[binary-encounter-Bethe (BEB) theory on G0W0 levels//ωB97X-D3(BJ)] gaseous Bi(OMe)2, name: dimethoxobismuth (remark: not checked against measurements): electron energy at the peak of the ionization cross section = 73 eV
[binary-encounter-Bethe (BEB) theory on G0W0 levels//ωB97X-D3(BJ)] gaseous SiI(NMe2)2, name: bis(dimethylamido)iodosilicon (remark: not checked against measurements): electron energy at the peak of the ionization cross section = 66 eV